Computed values

Within r2SCAN+rVV10, Nb(100) (Im-3m)/NbN(10-10) (P-6m2) is found to have an ideal work of separation (W_sep) of 3.99 J m-2, a shortest interfacial contact distance of 2.06 Å and a contact potential of -1.84 eV.
Within r2SCAN+rVV10, Na2Te(111) (Fm-3m)/YOF(0001) (R-3m) is found to have an ideal work of separation (W_sep) of 0.256 J m-2, a shortest interfacial contact distance of 2.32 Å and an interface dipole (ID) of -0.0693 eV.
InGaAs2(112) (P-4m2) [zincblende (110)]/Al2O3(100) (C2/m), coincidence cell 2 was studied in r2SCAN+rVV10, where its ideal work of separation (W_sep) equals 0.306 J m-2, its shortest interfacial contact distance equals 3.02 Å and its interface dipole (ID) equals -0.391 eV.
Cmcm CaAg(010) on Ibam Ba2ZnAs2(010) was studied in r2SCAN+rVV10 (remark: this method failed a lab check: work of separation), where its ideal work of separation (W_sep) equals 0.581 J m-2.
Within r2SCAN+rVV10, Ag(100) (Fm-3m)/Ba3P14(010) (P21/c), coincidence cell 3 (remark: this method failed a lab check: work of separation) is found to have an ideal work of separation (W_sep) of 0.750 J m-2.
Au(111) (Fm-3m)/MnPS3(001) (C2/m), coincidence cell 2 was studied in r2SCAN+rVV10 (remark: this method failed a lab check: work of separation), where its ideal work of separation (W_sep) equals 0.455 J m-2.
Au2O3(110) (Fdd2)/Si3N4(10-10) (P63/m) was studied in r2SCAN+rVV10, where its ideal work of separation (W_sep) equals 3.25 J m-2, its shortest interfacial contact distance equals 1.32 Å and its interface dipole (ID) equals -0.654 eV.
Within r2SCAN+rVV10, Ti3AlC2(0001) (P63/mmc)/MoS2(0001) (R3m) (remark: this method failed a lab check: work of separation) is found to have an ideal work of separation (W_sep) of 3.00 J m-2.